DFT results

PET-OMAD-S (machine-learned potential) predicts that a neutral Al-on-In antisite (site 1 of 2) in In2GaAlP4 (P3m1) (32-atom cell, from the pure elements) has a defect formation enthalpy ΔH_f of -0.80 eV.